[r2SCAN] AgAuSn3 [C2/c, no. 15]: mean Bader charge (Ag) = -0.23 e, mean Bader charge (Au) = -0.87 e, mean Bader charge (Sn) = 0.37 e
[r2SCAN+rVV10] C10H10F2O6 [P-1, no. 2]: mean Bader charge (C) = 0.70 e, mean Bader charge (H) = 0.13 e, mean Bader charge (O) = -1.16 e, mean Bader charge (F) = -0.67 e
[r2SCAN] Gd2Ti2O7 [C2/m]: mean Bader charge (Gd) = 2.20 e, mean Bader charge (Ti) = 2.28 e, mean Bader charge (O) = -1.28 e
[r2SCAN] SrAgO2 [P4/mmm, no. 123]: mean Bader charge (Ag) = 0.80 e, mean Bader charge (Sr) = 1.60 e, mean Bader charge (O) = -1.20 e
[r2SCAN] VRu2Ir [P1, no. 1]: mean Bader charge (V) = 1.22 e, mean Bader charge (Ru) = -0.26 e, mean Bader charge (Ir) = -0.70 e
[r2SCAN+rVV10] YbCmSe3 [Cmcm, no. 63]: mean Bader charge (Yb) = 1.74 e, mean Bader charge (Cm) = 1.78 e, mean Bader charge (Se) = -1.17 e
[r2SCAN] Ca5Ag4Ga [P4/mmm, no. 123]: mean Bader charge (Ca) = 1.33 e, mean Bader charge (Ag) = -1.31 e, mean Bader charge (Ga) = -1.43 e
[r2SCAN] MgIr2B2 [Fddd]: mean Bader charge (Mg) = 1.67 e, mean Bader charge (Ir) = -1.06 e, mean Bader charge (B) = 0.23 e